According to r²SCAN+rVV10, a single W adatom on N-covered Cu(100) (θ_N = 0.25 ML) (remark: this method missed its lab check on metal adatoms; the adatom is metastable, as it's lower once it enters or rearranges the surface; the added element's arrangement is assumed) has an adatom binding energy relative to the free atom (negative = bound) of -6.617 eV.
According to PBEsol, diffusion of the pair of substitutional P and a vacancy on Si sites along the Σ11 (113)[1-10] symmetric tilt grain boundary in fluorite CoSi2 (remark: not checked against measurements) has a defect segregation energy with respect to bulk CoSi₂ (negative = bound) of -1.60 eV.
At the r²SCAN molecular dynamics level, the recoil ejection of TiO from the surface of initially bare TiN(100), with N replaced by 2 O at 5.6 per nm² (kick along the outward normal to the group TiO as a whole with ligands that it shared with its neighbours, which has 1 Ti-N, 3 Ti-O and 1 O-Ti bonds to the surface and whose Ti is outermost, 0.71 nm² cell at 0 K, one trajectory after a recoil of 13.4 eV) shows a sum of the sphere-projected local magnetic moments on the TiO at 92.98 fs of 1.00 Bohr magnetons and a sum of the sphere-projected local magnetic moments on the TiO at 124.52 fs of 1.07 Bohr magnetons.
At the r²SCAN+rVV10 level, the etch step *AsH2 + *AsH → *As + AsH3(g) (AsH3 forming from AsH2 and a neighbouring AsH; once the site has reacted with 3 HCl) on InAs(110) at zero adsorbate coverage (in-plane supercell area: 1.57 nm2) (remark: the reference surface relaxed to a lower form; the saddle covers only a later part of the step) shows an As-H separation at the saddle point (bond formed in the reaction) of 1.79 Å, an As-H separation at the saddle point (bond broken in the reaction) of 1.81 Å, an As–In distance at the saddle point, shorter of two bonds broken by the reaction of 2.67 Å, an As-In distance at the transition state, a bond that the reaction breaks, longer of two of 4.75 Å and a lower limit of the imaginary vibrational frequency at the transition state of 562 cm-1.
According to r²SCAN with half a core hole, an O atom (neighbours Ga at 1.80 Å (which has 4 O), Ga at 1.97 Å (5 O), Zn at 2.03 Å (4 O), Zn at 2.49 Å (5 O); 2.17 Å from the defect) at an O vacancy (charge +2; the missing O was bonded to 2 Ga and 2 Zn; nearest metals Ga at 2.1 Å, Zn at 2.2 Å, Zn at 2.5 Å, Ga at 2.6 Å and Ga at 3.4 Å) in a-InGaZnO (In:Ga:Zn = 1:2:1) (broadening = 1 eV, energy calibrated to expt. ZnO peak) (remark: such values missed their lab check; a learned potential made the glass) has an oxygen K-edge photoabsorption onset (defined by σ reaching 0.25 Mb) of 531.96 eV, an absorption-weighted mean photon energy ⟨E⟩ at the O K edge from 528 to 548 eV of 539.04 eV, an O K-edge NEXAFS peak position (1st of 3) of 535.3 eV, a photon energy of O K-edge absorption peak 2 of 3 of 539.5 eV and a photon energy at the 3rd of 3 O K-edge absorption maxima of 543.7 eV.
According to PBEsol, W diffusion along the coincidence interface of Ru(0001) with N-terminated wurtzite AlN(000-1) (coincidence-site match of 4:3 surface cells, θ = 30°, AlN strain 0.5%, 0.5%) (remark: the same calculation in r2SCAN missed its lab check; an idealized interface) has a segregation energy relative to the most stable site in bulk Ru (negative = favourable) of -0.58 eV.
According to r²SCAN, nitrogen vacancy near the Al₂SiO₅/GaN(0001) interface (0.8 Å into the GaN from interface 2, the N face, (000-1), of GaN against Al2SiO5, at a site bonded to 3 Ga + 1 Si, Fermi level at the VBM of GaN, against N2 molecules) (remark: one site in one model; includes a wider rearrangement of the stack; not checked against measurements) has a ΔHf (q = +3) of 0.28 eV, a ΔHf (q = +2) of 0.47 eV, a ΔHf (q = +1) of 0.63 eV and a ΔHf (q = 0) of 3.43 eV.
At the HSE06 on r²SCAN+rVV10 geometries level, antipolar orthorhombic (Pbca) Hf0.5Zr0.5O2 with La on 3.12% of the cation sites and F on 1.56% of the anion sites (stress-free, one quasi-random Zr16Hf15LaO63F cell) (remark: not checked against measurements) shows a theoretical E_gap (counting any defect levels) of 5.53 eV.
According to r²SCAN+rVV10, a wurtzite ZnO(0001) capacitor with Zr(0001) electrodes under short-circuit boundary conditions (film of 8 cation planes, hcp Zr strained in-plane to the film, one polarization domain) (remark: not checked against measurements; an interface reacted; sensitive to the k-mesh; a band edge is near the Fermi level in r2SCAN+rVV10, so carriers may spill into the film) has an out-of-plane electric field Ez inside the film (negative if antiparallel to P) of -0.5 MV/cm.
According to harmonic transition-state theory on optB88-vdW//rev-vdW-DF2, the elementary step Al(C₂H₅)₂Cl* → Al(C₂H₅)Cl* + C₂H₅* on RuAl(110) with mixed Al/Ru termination (remark: the same calculation in rev-vdW-DF2 missed its lab check on barriers) has a log10(kf/s⁻¹) at 200 °C of 11.2, a log10(kf/s⁻¹) at 300 °C of 11.6, a log10(kf/s⁻¹) at 400 °C of 11.8, a log10 of the site-normalized backward rate constant in s⁻¹ at unit coverages, 300 °C of 10.6 and a log10 of the reactive sticking probability at 300 °C of 0.0.
According to r²SCAN with HSE06 band edges, cerium at the yttrium position (Ce_Y) in YAl₃N₄ (space group #8) (alloy with an ordered atomic arrangement) (remark: less sure for a partly filled d or f shell; the host's gap may be too narrow; not checked against measurements) has a donor level (0/+1) above Ev of 2.49 eV and a donor level (0/+1) below Ec of 1.22 eV.
According to rev-vdW-DF2, the reaction CH2CHCH* → CHCHCH* + H* on Si-terminated Mo5Si3(110) (remark: this method missed its lab check) has an energy barrier for the surface reaction from the adsorbed initial state of 0.89 eV.
At the r²SCAN+rVV10 level, a freestanding (100)-oriented tetragonal Hf₀.₅Zr₀.₅O₂ (P42/nmc) thin film with a thickness of 8 cation layers (Miller indices referred to a 3.6 × 3.6 × 5.2 Å cell, alternating Hf and Zr planes, 1 H₂O adsorbed per 37 Å² cell on each surface) (remark: not checked against measurements; it may have no barrier to the lower form; only metastable) shows a relative change in interlayer spacing from the bulk value for cation layers 1 and 2 (layer 1 at the surface, mean of the two faces) of -19.8 %, a relative change in interlayer spacing from the bulk value for cation layers 2 and 3 (layer 1 at the surface, mean of the two faces) of 14.8 %, a relative change in interlayer spacing from the bulk value for cation layers 3 and 4 (layer 1 at the surface, mean of the two faces) of -9.0 % and a relative change in interlayer spacing from the bulk value for cation layers 4 and 5 (layer 1 at the surface, mean of the two faces) of 8.6 %.
According to TASK, the nitrogen-vacancy–oxygen complex near the interface of Si₃N₄-capped polar Al₀.₂₅Ga₀.₇₅N (1.4 Å from interface 1 on the Al₀.₂₅Ga₀.₇₅N side, metal-face Al₀.₂₅Ga₀.₇₅N(0001) in contact with Si₃N₄) (remark: one site in one model; one charge is only metastable; the same calculation in HSE06 missed its lab check) has a defect transition level (+1/-1) above EV of Al₀.₂₅Ga₀.₇₅N of 3.72 eV.
At the HSE06 level, the Si vacancy (V_Si) near the SiO₂/4H-SiC(11̄00) interface (in 4H-SiC, 3.7 Å from interface 1, site coordinated by 4 C) (remark: one site in one model) shows a total spin magnetic moment (q = -4) of 0.00 Bohr magnetons and a minimum C–C distance across the vacancy (q = -4) of 3.38 Å.
According to r²SCAN+rVV10, the reaction Si-H + NH3 → Si-NH2 + H2 of one molecule with one Si-H bond in H₁₂Si₁₀₈ model of a-Si:H with 10% H (at one 1.5 Å bond picked for a low transition state, with the attacked Si bonded to H at 1.50, Si at 2.32, Si at 2.36 and Si at 2.37 Å, and the leaving H to 1 Si, before the molecule comes) (remark: a learned potential made the glass) has a q_Bader(attacked Si) of 0.71 e and a Bader charge of the leaving hydrogen of -0.63 e.
According to PBEsol, perovskite KTaO3 with 4 Nb for Ta in 8 formula units (one quasi-random cell, stress-free) (remark: not checked against measurements) has a formation energy relative to 0.5 perovskite KTaO₃ + 0.5 perovskite KNbO₃ of 7.0 meV per formula unit.
At the HSE06 level, a complex of lithium at the magnesium position and boron at the magnesium position (Li_Mg–B_Mg) in rocksalt MgO (charge -1, spin 1/2, about Cs symmetry, nucleus: O with 6 Mg at 2.04 to 2.12 Å, 4.16 Å from the atom with the most spin, mean of 2 alike) shows a l = 1 component of the spin population in the atom's PAW sphere of 0.001 electrons.
According to PBEsol, CdTe (space group #216) (fully relaxed (111)[1̄1̄2] shear deformation) has a shear stress (true) at 21% applied shear strain of 2.76 GPa and a shear stress (true) at 24.5% applied shear strain of 3.24 GPa.
According to r²SCAN, an In atom (bonded to 5 O; 3.74 Å from the defect) at an O vacancy with one H 2.3 Å away (charge -1; as H on metal; the missing O was bonded to 2 In and 1 Zn; the metals nearest to the vacant site are In at 1.6 Å, In at 1.8 Å, Zn at 2.3 Å, Zn at 2.8 Å and Zn at 3.3 Å) in a-InGaZnO (In:Ga:Zn = 2:1:2) (remark: not checked against measurements; a learned potential made the glass; metals trap two of the electrons, and in HSE06 such forms are almost never as stable as charge +1; without the cell's charged background, about 0.2 eV higher per unit of positive charge; with the core hole its sign may differ) has an initial-state In 1s core-level shift (CLS) from the mean In binding energy in the defect-free film of 0.23 eV and an initial-state In 1s core-level binding energy shift relative to the same atom in the defect-free structure of 0.07 eV.
According to PBEsol on r²SCAN+rVV10 geometries, a free-standing ZrO₂ slab (parent phase: monoclinic P21/c, orientation: (1̄11), cation layers: 6) (2 Zr of the second cation layer replaced by Lu, with 1 O vacancy, per 44 Å² cell, no adsorbates) (remark: the same calculation in r2SCAN+rVV10 missed its lab check; includes a move of the O vacancy to the surface) has a segregation energy of Lu from the film's middle, negative if favorable of -0.509 eV per Lu.
At the HSE06-D3(BJ)//r²SCAN+rVV10 level, the reaction Ga(HCOO)* + F* + HCOOH(g) → Ga(HCOO)2* + HF(g) at a top Ga atom (originally bonded to 5 F) on a-GaF₃ (in-plane supercell area: 1.39 nm2) (remark: not checked against measurements; one site of one small amorphous model) shows a reaction energy of the ligand's uptake of -0.25 eV.
At the HISS level, a complex of potassium in an interstitial position and carbon at the oxygen position (Kᵢ–C_O) in alpha-quartz SiO₂ (space group #154) (M_tot = 2 μ_B at q = +1, M_tot = 1 μ_B at q = 0, metastable state at q = 0) (remark: such values missed their lab check) shows an energy released on relaxing charge state +1 from the equilibrium geometry of charge state 0 to its own of 1.30 eV, a Huang–Rhys factor on the q = +1 potential energy surface, starting from the q = 0 structure of 35, a ħω_eff, charge state q = +1, along the +1/0 configuration coordinate of 30 meV, an energy released on relaxing charge state 0 from the equilibrium geometry of charge state +1 to its own of 1.23 eV, a Huang–Rhys factor on the q = 0 potential energy surface, starting from the q = +1 structure of 32 and a ħω_eff, charge state q = 0, along the +1/0 configuration coordinate of 31 meV.
According to HSE06, bismuth at the silicon position (Bi_Si) in sinoite (Si₂N₂O) (total magnetic moment 0 μB for q = +1 and 1 μB for q = 0) (remark: such energies were too low in their lab check) has a vertical emission energy for radiative electron capture at charge state +1 of 3.50 eV, an optical ionization energy (vertical) for electron detrapping from charge 0 of 5.85 eV, a vertical emission energy for radiative capture of a hole by the defect in charge state 0 of 0.75 eV and a Franck-Condon photoionization energy for hole release from charge +1 of 3.09 eV.
At the DD-RSH-CAM level, yttrium at the antimony position (Y_Sb) in stibnite Sb₂S₃ (Wyckoff 4c, CN = 5 (S), d_avg = 2.70 Å) shows a distance between Y and its nearest neighbor S in the +2 charge state of 2.69 Å, an Y off-site displacement, q = +2 of 0.89 Å, a distance between Y and its nearest neighbor S in the 0 charge state of 2.74 Å, an Y off-site displacement, q = 0 of 0.45 Å, a distance between Y and its nearest neighbor S in the -2 charge state of 2.75 Å and an Y off-site displacement, q = -2 of 0.43 Å.
At the r²SCAN+rVV10 level, Sc-doped, O-deficient tetragonal HfO₂ (P42/nmc) with Sc on 12.5% of cation sites and compensating vacancies on 3.12% of O sites (epitaxially strained to the (111) plane of the polar phase at 0% biaxial strain, in its own lowest-energy orientation, single Hf₂₈Sc₄O₆₂ SQS) (remark: this method missed its lab check; the tetragonal cell is distorted, and is tetragonal only on average) shows an energy difference from the polar Pca2_1 film, E − E_film(Pca2_1) of 14.4 meV per formula unit.
At the DD-PBE0 level, oxygen interstitial (O_i) in amorphous InGaZnO₄ (at a site where it rests at charge 0 as a peroxide ion, with O bonded to Ga at 1.87 Å, Zn at 2.24 Å, and O bonded to Zn at 2.02 Å, Zn at 2.17 Å, In at 2.31 Å) (remark: a learned potential made the glass; not checked against measurements, and a related check on crystals missed; a single hole may be bound too weakly; one site in one model; includes a lasting rearrangement of the glass) shows an acceptor level (-1/0) below Ec of 1.06 eV and an acceptor level (-1/0) above Ev of 2.54 eV.
At the LAK on r²SCAN geometries level, an O atom (bonded to 2 In and 2 Zn; 3.69 Å from the defect) at an O vacancy (charge 0; the missing O was bonded to 2 In and 2 Zn; nearest metals Zn at 1.6 Å, Zn at 1.7 Å, In at 2.0 Å, In at 2.3 Å and Ga at 3.3 Å) in a-InGaZnO (In:Ga:Zn = 5:1:3) (remark: such values missed their lab check; a learned potential made the glass; the structure isn't a minimum in HSE06; the sign means little, as η is near 1) shows a ¹⁷O quadrupole coupling constant (C_Q) of -1.06 MHz.
According to HSE06, chromium in an interstitial position (Crᵢ) in zeta-Nb₂O₅ (μi = μi(pure element) for every species) (remark: a lower state may be missing; an unsure finite-size correction; a hybrid suits this metal reservoir poorly; not checked against measurements) has a formation energy at the VBM for charge state +6 of -13.86 eV.
At the HSE06 (partly with r²SCAN force constants) + T-matrix level, oxygen in an interstitial position (Oᵢ) in alpha-GaN (q = +1, 1 unpaired spin) (remark: not checked against measurements; the defect's scattering is probably a little low; a charged defect's resonance can depend on the cell's size; leaves out scattering by the defect's spin or reorientation; from a small supercell, whose images affect the defect strongly) shows a minimum resonant phonon-scattering frequency, sharp or broad, from the phase shifts δ(ω) of 4.1 THz.
According to harmonic transition-state theory on r²SCAN+rVV10//rev-vdW-DF2, the Al(CH₃)₂Cl* + CuI* → Al(CH₃)₂ClI* + Cu* reaction on η2-phase CuAl(001) (Al/Cu-terminated, b < c < a) (remark: the same calculation in rev-vdW-DF2 missed its lab check on barriers; no saddle was found on the path; further bonds break past the saddle) has a log₁₀(k1/s⁻¹), forward step, per site with θ = 1 for each adsorbed reactant, T = 200 °C of 0.5, a log₁₀(k1/s⁻¹), forward step, per site with θ = 1 for each adsorbed reactant, T = 300 °C of 3.0, a log₁₀(k1/s⁻¹), forward step, per site with θ = 1 for each adsorbed reactant, T = 400 °C of 4.7 and a log10 of the site-normalized backward rate constant in s⁻¹ at unit coverages, 300 °C of 10.9.
According to r²SCAN+rVV10, initially unpassivated niobium (110) surface with bromine adsorbed to an areal density of 4.3 atoms/nm² (in-plane supercell area: 0.92 nm2) (remark: this method missed its lab check on level shifts) has a work function (WF) of 4.17 eV and a work-function difference, modified minus unmodified surface of -0.52 eV.